Relaxed structures from a DFT study of interstitial O near the interface of SiO2 on Si0.75Ge0.25(110) strained to Si

They can include metastable forms and reference structures, such as a clean host or a free molecule. Learned potentials proposed many of the starting structures, and made any amorphous part.

A periodic cell (Ge24H6O74Si128), relaxed in r2SCAN:
232
Lattice="10.8886 0 0 0 11.5491 0 -0.1192 0.8476 31.2664" pbc="T T T"
Si 1.503 0.332 0.617
Si 7.943 2.167 0.628
Si 1.522 4.111 0.551
Si 7.975 6.085 0.625
Si 1.474 7.909 0.644
Si 2.875 6.048 0.684
Si 2.736 9.891 0.699
Si 6.642 0.222 0.847
Si 2.91 2.213 0.769
Si 6.693 4.141 0.83
Si 6.72 8.043 0.834
Si 8.085 9.942 0.804
Si 9.504 2.208 2.45
Si 0.014 0.309 2.503
Si 0.027 4.127 2.453
Si 9.504 6.031 2.458
Ge 0.024 7.958 2.562
Si 9.548 9.931 2.621
Si 4.041 6.057 2.714
Si 3.997 9.912 2.689
Si 5.357 0.254 2.778
Si 4.055 2.187 2.785
Ge 5.412 4.129 2.804
Ge 5.406 8.003 2.788
Si 1.246 0.275 4.54
Si 8.168 2.198 4.458
Si 1.293 4.164 4.486
Si 8.208 6.048 4.488
Si 6.792 0.294 4.614
Ge 2.621 2.204 4.643
Si 2.675 6.052 4.6
Si 1.306 7.949 4.603
Ge 2.652 9.906 4.631
Ge 8.192 9.909 4.601
Si 6.864 4.133 4.653
Si 6.833 7.952 4.667
Si 10.858 0.248 6.506
Ge 9.473 2.172 6.472
Si 5.476 4.147 6.549
Ge -0.014 4.153 6.49
Si 4.086 6.046 6.501
Si 9.503 6.09 6.46
Si -0.021 7.983 6.544
Si 5.463 0.26 6.558
Ge 4.081 2.21 6.59
Si 5.44 7.974 6.566
Si 4.087 9.901 6.56
Si 9.518 9.893 6.579
Ge 8.129 6.063 8.418
Ge 1.349 0.267 8.47
Si 6.794 0.267 8.489
Si 2.705 2.22 8.531
Si 8.13 2.19 8.458
Si 1.339 4.108 8.476
Si 6.779 4.103 8.487
Ge 2.721 6.052 8.468
Si 1.341 7.997 8.471
Si 6.755 8.008 8.52
Si 2.743 9.875 8.5
Si 8.151 9.9 8.497
Si 9.492 2.185 10.384
Si -0.009 4.085 10.405
Ge 5.415 4.122 10.45
Si 4.084 6.089 10.421
Ge 9.547 6.062 10.393
Si 0.022 8.021 10.427
Si 9.516 9.9 10.417
Si -0.03 11.818 10.438
Ge 5.411 11.814 10.449
Si 4.013 2.198 10.468
Si 5.437 7.989 10.475
Si 4.039 9.863 10.471
Si 8.134 2.188 12.309
Si 1.333 4.108 12.34
Ge 2.685 6.069 12.341
Si 2.68 2.184 12.401
Si 6.781 4.088 12.401
Ge 8.131 6.046 12.374
Si 1.313 8.022 12.403
Si 6.746 7.991 12.436
Si 2.718 9.903 12.428
Ge 8.165 9.897 12.394
Si 1.345 11.8 12.365
Si 6.775 11.83 12.412
Ge 9.555 2.232 14.212
Si 4.062 2.167 14.311
Si 5.429 4.068 14.322
Si 0.033 4.159 14.286
Ge 4.104 6.059 14.32
Si 9.521 6.051 14.297
Si -0.045 7.965 14.336
Si 5.429 11.829 14.348
Si 5.421 8.029 14.394
Si 4.031 9.918 14.413
Si 9.474 9.857 14.395
Ge 0.011 11.776 14.355
Ge 8.262 2.241 16.227
Si 1.469 4.08 16.159
Ge 8.065 6.072 16.187
Si 6.833 11.895 16.238
Si 2.798 2.147 16.281
Si 6.75 4.093 16.252
Si 2.736 6.013 16.253
Ge 1.285 7.934 16.334
Si 8.056 9.908 16.286
Si 1.345 11.849 16.349
Si 6.652 8.014 16.405
Si 2.651 9.896 16.369
Si 9.508 5.95 18.035
Si 0.184 4.206 18.064
Si 4.128 2.165 18.245
Si 9.676 2.343 18.167
Si 5.461 4.056 18.224
Si 4.025 5.862 18.196
Si 10.671 7.971 18.236
Si 9.419 9.967 18.171
Si -0.052 11.823 18.266
Si 5.73 12.024 18.297
Si 5.242 7.779 18.372
Si 3.752 9.613 18.45
O 5.029 10.596 18.55
O 8.588 5.527 19.342
H 3.231 2.159 19.441
O 8.66 2.784 19.386
O 0.989 4.349 19.512
O 6.782 12.049 19.55
O 6.394 4.095 19.591
O 3.094 5.918 19.554
O 8.591 10.105 19.598
O 0.778 11.606 19.676
O 6.097 7.702 19.794
O 2.826 9.98 19.75
Si 7.973 4.147 19.932
Si 1.887 5.332 20.443
Si 0.174 7.882 20.537
Si 7.54 10.953 20.483
Si 1.59 10.578 20.634
O 1.031 6.579 21.019
H 9.697 7.749 21.073
O 0.75 9.286 21.126
O 6.615 9.837 21.221
Si 6.126 8.29 21.296
O 8.276 4.164 21.492
O 8.237 11.858 21.627
O 2.468 4.503 21.688
O 4.656 8.298 21.996
O 1.944 11.408 21.966
O 7.026 7.323 22.264
O 3.071 2.077 22.555
O 4.937 3.951 22.554
Si 3.341 3.662 22.727
O 6.649 2.027 22.977
Si 8.716 4.625 22.954
O 9.181 6.185 23.026
Si 7.736 0.841 23.069
Si 2.061 0.96 23.147
O 9.948 3.727 23.464
Si 8.113 7.325 23.483
O 0.685 1.685 23.608
Si 6.085 3.413 23.58
Si 4.467 8.37 23.604
O 8.441 8.915 23.685
O 7.345 4.406 23.812
O 6.994 11.188 23.822
O 9.012 1.298 23.921
O 3.221 9.303 23.988
Si 10.223 2.314 24.21
O 4.132 6.886 24.19
O 2.93 4.025 24.261
O 5.84 8.934 24.27
Si 7.239 9.737 24.445
O 2.665 11.791 24.472
H 0.38 9.199 24.816
O 0.79 10.066 24.845
O 5.343 3.255 25.023
O 7.827 6.885 25.042
Si 2.387 10.275 24.98
Si 3.903 3.795 25.546
Si 3.619 6.709 25.723
O 10.21 2.593 25.814
O 2.014 6.972 25.825
O 7.606 9.948 26.004
O 10.3 7.176 26.109
O 9.075 4.907 26.327
O 4.015 5.241 26.276
Si 8.816 6.503 26.273
H 6.663 0.726 26.526
O 3.275 2.695 26.529
O 2.875 10.036 26.513
O 4.374 7.85 26.572
Si 0.819 7.053 26.911
Si 9.487 3.475 26.963
Si 6.771 10.906 27.029
O 5.316 10.27 27.216
Si 4.074 9.272 27.287
O 8.15 2.815 27.611
O 8.148 7.061 27.631
O 1.377 1.332 27.795
O 0.902 5.779 27.875
O 1.022 8.327 27.872
Si 2.657 2.299 27.954
O 10.473 3.631 28.24
O 7.482 10.896 28.481
O 9.872 12.046 28.554
O 2.184 3.649 28.722
O 9.696 9.443 28.71
Si 0.809 4.495 28.829
O 3.846 8.874 28.844
O 3.744 1.499 28.852
O 7.393 4.964 28.913
Si 7.467 3.364 28.978
Si 7.437 6.563 28.987
Si 0.373 9.198 29.049
Si 0.547 12.142 28.963
O 5.944 2.847 29.063
O 5.928 7.154 29.076
O 1.124 10.634 29.125
Si 8.948 10.827 29.105
Si 4.772 7.992 29.847
Si 4.815 2.078 29.915
O 8.317 2.92 30.299
O 8.328 6.992 30.285
O 0.669 1.349 30.393
O 0.572 4.908 30.374
O 0.502 8.521 30.51
O 3.799 6.98 30.66
O 8.895 10.913 30.714
O 5.53 0.917 30.781
H 3.566 10.756 30.829
O 4.016 3.069 30.916
O 5.52 9.012 30.854
H 5.601 5.036 30.979

A periodic cell (Ge24H6O74Si128, charge +1, net moment 1 μB), relaxed in r2SCAN:
232
Lattice="10.8886 0 0 0 11.5491 0 -0.1192 0.8476 31.2664" pbc="T T T"
Si 1.513 4.098 0.535
Si 1.495 0.326 0.605
Si 7.937 2.159 0.623
Si 7.97 6.079 0.628
Si 1.468 7.902 0.642
Si 2.869 6.037 0.669
Si 2.73 9.883 0.692
Si 6.632 0.217 0.844
Si 2.906 2.203 0.759
Si 6.686 4.136 0.827
Si 6.712 8.04 0.834
Si 8.079 9.937 0.794
Si 9.496 2.209 2.447
Si 0.023 4.123 2.446
Si 0.009 0.306 2.496
Si 9.497 6.032 2.46
Ge 0.019 7.955 2.562
Si 9.54 9.932 2.613
Si 4.03 6.055 2.705
Si 3.986 9.912 2.685
Si 5.35 0.249 2.777
Si 4.044 2.188 2.78
Ge 5.407 4.123 2.8
Ge 5.398 7.998 2.788
Si 1.235 0.281 4.533
Si 8.162 2.198 4.454
Si 1.282 4.17 4.48
Si 8.202 6.048 4.484
Si 6.781 0.299 4.612
Ge 2.614 2.203 4.639
Si 2.669 6.052 4.595
Si 1.295 7.955 4.602
Ge 2.647 9.905 4.63
Ge 8.187 9.909 4.596
Si 6.854 4.139 4.654
Si 6.821 7.958 4.668
Si 10.85 0.25 6.503
Ge 9.46 2.184 6.473
Ge -0.021 4.155 6.487
Si 5.467 4.152 6.549
Si 4.074 6.057 6.5
Si 9.491 6.102 6.459
Si 10.862 7.986 6.545
Si 5.457 0.265 6.557
Ge 4.069 2.221 6.586
Si 5.433 7.979 6.569
Si 4.075 9.913 6.561
Si 9.504 9.903 6.581
Ge 8.123 6.071 8.418
Ge 1.333 0.286 8.47
Si 6.782 0.283 8.492
Si 2.698 2.23 8.527
Si 8.124 2.199 8.465
Si 1.325 4.126 8.478
Si 6.767 4.12 8.488
Ge 2.713 6.061 8.469
Si 1.327 8.015 8.478
Si 6.741 8.024 8.526
Si 2.733 9.886 8.499
Si 8.143 9.909 8.505
Si -0.038 0.283 10.442
Si 9.481 2.206 10.395
Si -0.017 4.099 10.41
Si 4.064 6.107 10.43
Ge 9.534 6.084 10.399
Si 0.011 8.035 10.434
Si 9.5 9.922 10.432
Si 4 2.222 10.466
Ge 5.411 4.136 10.454
Si 5.423 8.003 10.48
Si 4.022 9.887 10.473
Ge 5.402 11.828 10.452
Si 8.131 2.206 12.327
Si 2.672 2.204 12.398
Si 1.306 4.125 12.358
Si 6.778 4.117 12.407
Ge 2.667 6.084 12.352
Ge 8.123 6.077 12.379
Si 1.295 8.048 12.414
Si 6.733 8.022 12.439
Si 2.701 9.92 12.427
Ge 8.155 9.921 12.415
Si 1.33 11.828 12.369
Si 6.762 11.861 12.416
Si 4.049 2.198 14.305
Ge 9.507 2.239 14.268
Si 5.423 4.092 14.322
Si -0.019 4.184 14.296
Ge 4.102 6.089 14.321
Si 9.513 6.102 14.302
Si 5.413 11.846 14.345
Si -0.043 8.013 14.359
Si 5.423 8.057 14.402
Si 4.024 9.944 14.399
Si 9.458 9.898 14.428
Ge 0.009 11.797 14.366
Si 2.738 2.22 16.235
Si 1.417 4.143 16.154
Si 2.723 6.055 16.238
Ge 8.067 6.09 16.189
Ge 8.193 2.218 16.292
Si 6.741 4.125 16.251
Ge 1.315 7.99 16.347
Si 8.066 9.949 16.346
Si 1.355 11.874 16.349
Si 6.718 11.874 16.297
Si 6.681 8.049 16.404
Si 2.718 9.938 16.392
Si 9.496 5.961 18.047
Si 0.161 4.226 18.092
Si 9.657 2.343 18.204
Si 5.446 4.208 18.2
Si 4.013 6.029 18.177
Si 10.716 7.946 18.247
Si 9.488 9.942 18.226
Si 3.84 2.545 18.286
Si 5.536 11.6 18.332
Si -0.02 11.836 18.283
Si 5.292 7.92 18.383
Si 3.986 9.883 18.416
O 4.596 1.242 18.909
H 2.755 2.87 19.24
O 8.609 2.775 19.4
O 8.58 5.532 19.353
O 6.729 11.45 19.414
O 0.936 4.442 19.543
O 3.079 5.976 19.526
O 6.369 4.138 19.571
O 0.909 11.649 19.628
O 8.8 9.964 19.733
O 6.116 7.642 19.803
O 3.079 10.175 19.767
Si 7.942 4.157 19.941
Si 1.908 5.375 20.456
Si 7.617 10.718 20.532
Si 0.271 7.928 20.557
Si 1.76 10.656 20.594
O 0.962 9.318 21.018
O 1.092 6.621 21.079
H 9.82 7.867 21.163
Si 6.145 8.129 21.345
O 6.767 9.622 21.354
O 8.238 4.163 21.5
O 8.15 11.847 21.549
O 2.532 4.516 21.658
O 4.657 8.208 21.993
O 2.007 11.455 21.96
O 6.992 7.135 22.321
O 3.117 2.106 22.582
O 4.985 3.972 22.573
Si 3.385 3.692 22.731
Si 7.729 0.807 23.03
O 6.645 1.996 22.994
Si 8.738 4.581 22.959
O 9.215 6.136 23.053
Si 2.119 0.977 23.164
O 9.98 3.676 23.421
Si 8.113 7.241 23.508
O 0.733 1.669 23.639
Si 6.108 3.39 23.604
Si 4.458 8.326 23.601
O 8.425 8.837 23.663
O 9.052 1.242 23.822
O 7.024 11.141 23.793
O 7.396 4.343 23.856
O 3.217 9.274 23.964
Si 10.236 2.268 24.183
O 4.126 6.853 24.207
O 2.957 4.062 24.259
O 5.832 8.9 24.252
Si 7.24 9.687 24.417
O 2.723 11.776 24.471
H 0.383 9.221 24.789
O 0.804 10.083 24.815
O 5.35 3.236 25.038
Si 2.404 10.262 24.96
O 7.826 6.833 25.069
Si 3.912 3.79 25.55
Si 3.629 6.685 25.745
O 10.162 2.541 25.787
O 2.025 6.947 25.851
O 7.605 9.901 25.979
O 10.306 7.161 26.116
O 9.1 4.882 26.343
O 4.032 5.222 26.308
Si 8.831 6.475 26.29
O 3.26 2.685 26.515
O 2.872 10.003 26.496
H 6.697 12.247 26.48
O 4.391 7.832 26.581
Si 0.821 7.033 26.922
Si 9.486 3.435 26.952
Si 6.781 10.88 26.992
O 5.315 10.271 27.186
Si 4.082 9.263 27.272
O 8.143 2.799 27.615
O 8.167 7.041 27.647
O 1.382 1.308 27.789
Si 2.656 2.282 27.941
O 0.882 5.758 27.889
O 1.026 8.304 27.888
O 10.487 3.574 28.222
O 7.482 10.873 28.452
O 9.871 12.03 28.544
O 2.186 3.627 28.724
O 9.692 9.426 28.714
O 3.747 1.487 28.843
Si 0.802 4.46 28.82
O 3.859 8.88 28.837
O 7.397 4.953 28.936
Si 7.469 3.354 28.978
Si 7.443 6.553 28.994
Si 0.544 12.125 28.954
O 5.945 2.84 29.072
O 5.936 7.148 29.086
Si 0.368 9.183 29.052
O 1.12 10.618 29.136
Si 8.941 10.812 29.088
Si 4.773 7.99 29.838
Si 4.812 2.066 29.907
O 8.319 2.907 30.303
O 8.329 6.988 30.298
O 0.661 1.337 30.387
O 0.555 4.867 30.371
O 0.488 8.509 30.52
O 3.792 6.98 30.65
O 8.873 10.912 30.7
O 5.522 0.904 30.782
H 3.566 10.752 30.828
O 4.015 3.054 30.916
O 5.511 9.004 30.861
H 5.587 5.03 30.982

A periodic cell (Ge24H6O74Si128), relaxed in r2SCAN:
232
Lattice="10.8886 0 0 0 11.5491 0 -0.1192 0.8476 31.2664" pbc="T T T"
Si 1.517 4.098 0.547
Si 1.498 0.325 0.618
Si 7.938 2.161 0.634
Si 7.971 6.079 0.637
Si 2.869 6.04 0.679
Si 1.47 7.902 0.653
Si 2.731 9.885 0.704
Si 2.906 2.204 0.77
Si 6.688 4.135 0.836
Si 6.716 8.037 0.842
Si 8.08 9.936 0.804
Si 6.637 0.215 0.851
Si 0.009 0.308 2.505
Si 9.499 2.207 2.456
Si 0.024 4.125 2.455
Si 9.5 6.029 2.466
Ge 0.019 7.957 2.57
Si 9.543 9.93 2.621
Si 4.033 6.053 2.712
Si 3.992 9.91 2.693
Si 5.353 0.252 2.781
Si 4.049 2.185 2.786
Ge 5.406 4.126 2.809
Ge 5.398 8.001 2.792
Si 1.239 0.277 4.542
Si 8.163 2.2 4.465
Si 1.287 4.166 4.49
Si 8.203 6.05 4.493
Si 6.787 0.296 4.617
Ge 2.615 2.205 4.643
Si 2.669 6.054 4.602
Si 1.3 7.951 4.61
Ge 2.646 9.909 4.635
Ge 8.187 9.911 4.604
Si 6.858 4.136 4.657
Si 6.826 7.954 4.67
Si 10.85 0.254 6.509
Ge 9.466 2.179 6.481
Ge -0.02 4.16 6.494
Si 4.081 6.053 6.503
Si 9.496 6.097 6.465
Si 10.862 7.989 6.549
Si 5.458 0.267 6.561
Ge 4.076 2.217 6.589
Si 5.47 4.153 6.553
Si 5.434 7.981 6.569
Si 4.082 9.909 6.562
Si 9.511 9.899 6.585
Ge 8.122 6.074 8.422
Ge 1.343 0.279 8.471
Si 6.788 0.278 8.494
Si 2.7 2.232 8.529
Si 8.124 2.202 8.469
Si 1.333 4.119 8.48
Si 6.772 4.114 8.491
Ge 2.715 6.063 8.471
Si 1.336 8.009 8.476
Si 6.747 8.018 8.525
Si 2.737 9.887 8.5
Si 8.144 9.911 8.506
Si -0.036 0.284 10.439
Si 9.488 2.2 10.395
Si -0.014 4.101 10.41
Si 4.072 6.101 10.429
Ge 9.542 6.078 10.396
Si 0.015 8.036 10.431
Si 9.509 9.916 10.428
Si 4.007 2.216 10.464
Ge 5.412 4.139 10.456
Si 5.425 8.004 10.479
Si 4.032 9.88 10.47
Ge 5.404 11.831 10.451
Si 8.135 2.205 12.326
Si 2.674 2.204 12.394
Si 1.313 4.119 12.356
Si 6.787 4.11 12.403
Ge 2.669 6.085 12.35
Ge 8.128 6.077 12.376
Si 1.301 8.044 12.409
Si 6.741 8.015 12.435
Si 2.705 9.92 12.42
Ge 8.16 9.92 12.41
Si 1.338 11.822 12.364
Si 6.771 11.853 12.413
Si 4.057 2.193 14.297
Ge 9.516 2.231 14.264
Si 5.428 4.091 14.316
Si -0.015 4.183 14.293
Ge 4.109 6.084 14.315
Si 9.521 6.097 14.297
Si 5.419 11.844 14.34
Si -0.039 8.011 14.355
Si 5.427 8.056 14.396
Si 4.031 9.939 14.392
Si 9.464 9.892 14.421
Ge 0.015 11.794 14.359
Si 1.424 4.138 16.149
Si 2.743 2.217 16.226
Si 6.75 4.12 16.244
Si 2.731 6.052 16.234
Ge 8.074 6.088 16.186
Ge 8.199 2.215 16.288
Ge 1.323 7.985 16.341
Si 8.069 9.947 16.34
Si 1.362 11.867 16.343
Si 6.723 11.87 16.295
Si 6.686 8.044 16.397
Si 2.725 9.935 16.388
Si 9.501 5.955 18.042
Si 0.167 4.222 18.083
Si 9.664 2.338 18.198
Si 5.455 4.201 18.19
Si 4.022 6.021 18.173
Si 10.72 7.944 18.24
Si 9.492 9.941 18.217
Si 3.845 2.541 18.274
Si 5.539 11.597 18.327
Si -0.013 11.833 18.275
Si 5.298 7.915 18.377
Si 3.992 9.876 18.411
O 4.593 1.236 18.905
H 2.765 2.873 19.234
O 8.626 2.769 19.407
O 8.59 5.526 19.356
O 6.719 11.454 19.427
O 0.939 4.438 19.54
O 3.092 5.966 19.529
O 6.377 4.127 19.565
O 0.912 11.645 19.627
O 8.803 9.968 19.729
O 6.121 7.638 19.804
O 3.086 10.169 19.768
Si 7.95 4.15 19.935
Si 1.912 5.371 20.448
Si 0.275 7.925 20.546
Si 7.62 10.716 20.529
Si 1.764 10.65 20.587
O 0.966 9.314 21.017
O 1.1 6.62 21.073
H 9.829 7.862 21.164
Si 6.151 8.126 21.342
O 6.779 9.616 21.358
O 8.232 4.159 21.5
O 8.155 11.842 21.553
O 2.526 4.513 21.661
O 4.664 8.209 21.996
O 2.008 11.448 21.959
O 6.993 7.131 22.325
O 3.112 2.102 22.587
O 4.981 3.965 22.574
Si 3.38 3.689 22.73
Si 7.728 0.801 23.031
O 6.641 1.989 22.997
Si 8.734 4.575 22.957
O 9.214 6.129 23.056
Si 2.114 0.97 23.162
O 9.975 3.669 23.421
Si 8.115 7.236 23.511
O 0.726 1.66 23.639
Si 6.105 3.385 23.603
Si 4.463 8.323 23.603
O 8.429 8.832 23.666
O 9.045 1.237 23.832
O 7.021 11.135 23.793
O 7.393 4.338 23.856
O 3.225 9.274 23.966
Si 10.232 2.263 24.187
O 4.125 6.85 24.207
O 2.954 4.06 24.26
O 5.837 8.893 24.259
Si 7.244 9.682 24.42
O 2.717 11.772 24.472
H 0.39 9.206 24.796
O 0.807 10.069 24.816
O 5.347 3.234 25.038
Si 2.406 10.257 24.963
O 7.828 6.829 25.072
Si 3.908 3.787 25.551
Si 3.627 6.684 25.745
O 10.162 2.54 25.79
O 2.024 6.948 25.852
O 7.613 9.9 25.979
O 10.306 7.16 26.118
O 9.103 4.88 26.346
O 4.028 5.22 26.307
Si 8.832 6.473 26.296
O 3.258 2.68 26.514
O 2.877 10.001 26.498
H 6.701 12.243 26.479
O 4.391 7.829 26.58
Si 0.821 7.032 26.927
Si 9.487 3.433 26.959
Si 6.787 10.877 26.994
O 5.32 10.266 27.179
Si 4.086 9.259 27.276
O 8.145 2.796 27.62
O 8.167 7.041 27.65
O 1.382 1.308 27.793
Si 2.658 2.28 27.946
O 0.883 5.753 27.886
O 1.026 8.302 27.892
O 10.49 3.574 28.226
O 7.487 10.871 28.452
O 9.873 12.029 28.55
O 2.189 3.63 28.72
O 9.696 9.427 28.712
O 3.752 1.486 28.842
Si 0.805 4.46 28.828
O 3.865 8.879 28.839
O 7.396 4.952 28.925
Si 7.467 3.352 28.986
Si 7.443 6.551 29.001
Si 0.547 12.126 28.963
O 5.943 2.841 29.071
O 5.936 7.147 29.085
Si 0.371 9.183 29.059
O 1.123 10.618 29.13
Si 8.944 10.811 29.096
Si 4.777 7.989 29.848
Si 4.812 2.066 29.914
O 8.318 2.909 30.307
O 8.331 6.981 30.301
O 0.667 1.336 30.392
O 0.561 4.871 30.374
O 0.489 8.514 30.524
O 3.793 6.982 30.654
O 8.875 10.904 30.704
O 5.528 0.906 30.783
H 3.56 10.749 30.833
O 4.009 3.053 30.914
O 5.52 9.006 30.86
H 5.595 5.032 30.985

A periodic cell (Ge24H6O74Si128), relaxed in r2SCAN:
232
Lattice="10.8886 0 0 0 11.5491 0 -0.1192 0.8476 31.2664" pbc="T T T"
Si 1.509 4.107 0.542
Si 1.491 0.333 0.614
Si 7.929 2.169 0.634
Si 7.962 6.088 0.63
Si 1.461 7.909 0.644
Si 2.862 6.048 0.674
Si 2.723 9.891 0.701
Si 6.628 0.223 0.847
Si 2.897 2.212 0.77
Si 6.679 4.143 0.835
Si 6.708 8.047 0.835
Si 8.074 9.946 0.797
Si 0 0.31 2.5
Si 9.491 2.209 2.454
Si 0.015 4.128 2.45
Si 9.49 6.031 2.463
Ge 0.012 7.957 2.563
Si 9.536 9.931 2.615
Si 4.025 6.056 2.709
Si 3.983 9.912 2.691
Si 5.343 0.254 2.777
Si 4.043 2.188 2.785
Ge 5.399 4.131 2.81
Ge 5.392 8.003 2.788
Si 1.232 0.276 4.538
Si 8.155 2.198 4.464
Si 1.278 4.164 4.485
Si 8.195 6.048 4.494
Si 6.779 0.293 4.613
Ge 2.607 2.204 4.641
Si 2.662 6.051 4.599
Si 1.291 7.948 4.606
Ge 2.637 9.906 4.632
Ge 8.179 9.908 4.596
Si 6.85 4.134 4.66
Si 6.818 7.951 4.667
Si 10.843 0.248 6.505
Ge 9.457 2.172 6.479
Ge 10.86 4.153 6.49
Si 4.073 6.044 6.502
Si 9.487 6.09 6.469
Si 10.854 7.981 6.547
Si 5.449 0.259 6.556
Ge 4.068 2.211 6.587
Si 5.463 4.146 6.559
Si 5.426 7.973 6.566
Si 4.072 9.9 6.559
Si 9.504 9.892 6.575
Ge 8.114 6.062 8.431
Ge 1.335 0.268 8.468
Si 6.78 0.266 8.487
Si 2.692 2.222 8.526
Si 8.115 2.19 8.467
Si 1.324 4.108 8.476
Si 6.763 4.103 8.502
Ge 2.708 6.048 8.47
Si 1.328 7.994 8.475
Si 6.739 8.005 8.522
Si 2.727 9.874 8.498
Si 8.136 9.898 8.492
Si 9.479 2.188 10.393
Si -0.022 4.086 10.407
Si 4.064 6.081 10.429
Ge 9.53 6.059 10.413
Si 0.008 8.014 10.431
Si 9.507 9.897 10.406
Ge 5.392 11.814 10.443
Si 10.845 11.82 10.436
Si 3.999 2.201 10.462
Ge 5.407 4.122 10.475
Si 5.416 7.983 10.475
Si 4.022 9.86 10.469
Si 8.124 2.193 12.324
Si 2.669 2.187 12.392
Si 1.304 4.1 12.353
Si 6.767 4.09 12.441
Ge 8.122 6.047 12.407
Ge 2.667 6.059 12.354
Si 1.292 8.01 12.411
Si 6.731 7.987 12.43
Si 2.692 9.895 12.418
Ge 8.147 9.891 12.37
Si 1.331 11.804 12.36
Si 6.772 11.832 12.393
Si 4.056 2.165 14.293
Ge 9.504 2.216 14.26
Si -0.002 4.152 14.303
Ge 4.099 6.065 14.33
Ge -0.018 11.767 14.337
Si 5.417 11.823 14.312
Si 5.423 4.07 14.378
Si 9.498 6.05 14.351
Si -0.053 7.969 14.356
Si 5.419 8.032 14.392
Si 4.028 9.923 14.381
Si 9.461 9.854 14.358
Si 1.474 4.091 16.139
Si 2.741 2.127 16.214
Si 8.066 9.9 16.247
Ge 8.191 2.183 16.287
Si 2.728 6.046 16.258
Ge 8.058 6.029 16.277
Ge 1.309 7.984 16.341
Si 1.303 11.83 16.326
Si 6.745 11.818 16.25
Si 6.699 4.056 16.359
Si 6.683 8.016 16.389
Si 2.702 9.93 16.36
Si 0.227 4.198 18.055
Si 9.606 5.988 18.071
Si 9.663 2.358 18.186
Si 4.005 6.133 18.207
Si 10.71 8.029 18.245
Si 9.387 9.979 18.157
Si 5.44 11.759 18.196
Si 3.811 1.873 18.293
Si -0.069 11.816 18.279
Si 5.496 4.366 18.408
Si 5.295 8.02 18.364
Si 3.973 9.976 18.373
O 4.432 3.243 18.925
H 2.72 1.48 19.216
O 8.599 2.849 19.353
O 1.102 4.321 19.466
O 8.869 5.596 19.499
O 3.05 6.109 19.549
O 8.496 10.1 19.545
O 6.413 11.741 19.531
O 6.544 4.476 19.65
O 3.091 10.263 19.748
O 0.769 11.507 19.663
O 6.115 7.725 19.788
Si 8.102 4.257 19.991
Si 1.917 5.359 20.417
Si 0.275 7.924 20.546
Si 7.417 10.879 20.459
Si 1.752 10.626 20.605
O 0.952 6.515 21.01
O 1.104 9.22 21.072
H 9.824 7.988 21.159
Si 6.124 8.216 21.326
O 6.652 9.747 21.327
O 8.404 4.11 21.543
O 8.097 11.923 21.488
O 2.556 4.555 21.65
O 1.974 11.483 21.948
O 4.642 8.231 21.994
O 7.011 7.238 22.291
O 3.13 2.127 22.558
O 4.997 4.014 22.572
Si 3.4 3.716 22.715
Si 7.739 0.872 22.987
O 6.638 2.044 23
Si 8.797 4.632 22.999
O 9.221 6.202 23.04
Si 2.125 1.006 23.149
O 10.048 3.784 23.539
Si 8.115 7.302 23.495
Si 6.123 3.445 23.603
Si 4.46 8.361 23.6
O 9.083 1.332 23.725
O 0.76 1.72 23.655
O 8.434 8.893 23.672
O 7.415 4.397 23.836
O 7.073 11.205 23.787
O 3.21 9.294 23.971
Si 10.261 2.318 24.197
O 2.968 4.073 24.247
O 4.144 6.886 24.212
O 5.831 8.97 24.233
Si 7.245 9.748 24.412
O 2.738 11.801 24.451
H 0.38 9.269 24.797
O 0.805 10.129 24.817
O 5.371 3.299 25.042
Si 2.407 10.295 24.961
O 7.825 6.869 25.053
Si 3.916 3.819 25.546
Si 3.623 6.718 25.742
O 10.137 2.52 25.809
O 2.018 6.979 25.839
O 7.592 9.95 25.979
O 10.298 7.169 26.11
O 9.084 4.891 26.33
O 4.014 5.252 26.305
Si 8.819 6.488 26.281
H 6.666 0.734 26.492
O 3.274 2.704 26.507
O 2.875 10.041 26.497
O 4.383 7.865 26.578
Si 0.815 7.052 26.915
Si 9.473 3.448 26.958
Si 6.769 10.917 27.004
O 5.311 10.293 27.208
Si 4.074 9.289 27.283
O 8.133 2.814 27.624
O 8.153 7.051 27.638
O 1.383 1.329 27.78
Si 2.66 2.301 27.934
O 0.887 5.776 27.878
O 1.014 8.326 27.876
O 10.482 3.603 28.218
O 7.484 10.912 28.454
O 9.874 12.054 28.547
O 2.187 3.649 28.706
O 9.688 9.452 28.704
O 3.747 1.502 28.834
Si 0.804 4.482 28.818
O 3.845 8.892 28.841
O 7.385 4.968 28.926
Si 7.458 3.37 28.99
Si 7.432 6.567 28.992
Si 0.364 9.203 29.048
Si 0.55 12.146 28.952
O 5.934 2.857 29.075
O 5.925 7.165 29.076
O 1.121 10.636 29.119
Si 8.942 10.838 29.093
Si 4.764 8.001 29.843
Si 4.803 2.078 29.912
O 8.311 2.924 30.308
O 8.32 6.998 30.293
O 0.673 1.353 30.383
O 0.56 4.886 30.365
O 0.485 8.529 30.511
O 3.786 6.989 30.65
O 8.875 10.925 30.702
O 5.518 0.916 30.779
H 3.553 10.756 30.831
O 3.997 3.062 30.912
O 5.509 9.017 30.856
H 5.583 5.037 30.987
